Simulation summary

Ti-Ag-Zn compound Ti₁₂AgZn₃ (space group P4/mmm, No. 123), point defect V_{Zn}× (site 2 of 2), supercell size: 32 atoms | PBEsol | mean density of states in a window of roughly ±0.4 eV centred on E_F 1.400 states/eV per atom
MnZnTi₂O₆ (manganese zinc titanium oxide) (space group R3, No. 146), point defect Zn_{Ti}× (site 2 of 2), supercell size: 40 atoms | HISS | computed highest occupied to lowest unoccupied eigenvalue gap 2.429 eV | total spin magnetic moment of the cell 18 μB | largest local spin magnetic moment μ_spin 4.354 μB
HfZr₂TiTe₈ (hafnium zirconium titanium telluride) (space group P2/m, No. 10), point defect Sb_{Te} (next to 1 Ti and 2 Zr), sublattice concentration 1/16 | OFR2 (remark: doubtful: it includes the strain energy of another functional's geometry) | substitution energy 1.26 eV
GaGe₂Bi (space group I-42d, No. 122) | r2SCAN | unit cell dimension a 6.023 Å | unit cell dimension c 12.12 Å
MgCu₂SiSe₃Te (space group Cm, No. 8), (010)-oriented surface, thickness t = 8.2 Å | optPBE-vdW | computed smallest direct gap 1.650 eV
FeCoPd₂P₂ (iron cobalt palladium phosphide) (space group P-4m2, No. 115), point defect As_{P}, sublattice concentration 1/8 | HSE06 | mean density of states in a window of roughly ±0.4 eV centred on E_F 0.345 states/eV per atom
Y-Pd-In compound Y₅Pd₄In (space group P4/mmm, No. 123), point defect Sr_{Y} (14-fold site), sublattice concentration 1/20 | HSE06 | mean density of states in a window of roughly ±0.4 eV centred on E_F 0.500 states/eV per atom
RbTlI2 (space group R-3m), (10-10) surface, 7.2 Å film | optB88-vdW | computed E_g 2.15 eV